Computed values

Task: estimate the HSE06 result for h-BN (monolayer, free-standing), defect: Ag_B.
Answer: stable charge state at midgap Fermi level 0.00 e, upper end of the range of stable charges 0.00 e and lowest thermodynamically stable charge state -1 e

Task: estimate the RPBE result for adsorbed NH₃ on bare Re(0001) (molecularly adsorbed at 0.95 per nm²) (remark: the same calculation in r2SCAN+rVV10 missed its lab check).
Answer: electronic adsorption energy ΔE_ads, exothermic negative -0.64 eV

Task: estimate the TASK result for a Si vacancy with added 4 H near the interface of nitrided SiO2 on 4H-SiC(11-20) (interface 1, 2.2 Å inside the 4H-SiC) (remark: one site in one model; shallow levels aren't counted).
Answer: charge state stable throughout the bandgap of 4H-SiC 0.00 e

Task: estimate the r²SCAN result for a Cd_Al center in alpha-alumina (lowest formation energy configuration for each q) (remark: not checked against measurements).
Answer: lowest principal value of the elastic dipole tensor for q = -1, EF = E_VBM (positive = expansive) 10.1 eV, second-largest principal value of the elastic dipole tensor Pij at q = -1 with the Fermi level at the valence band edge (positive sign for expansion) 24.9 eV and largest elastic dipole eigenvalue at charge -1, Fermi energy at the valence-band maximum (positive if the lattice expands) 24.9 eV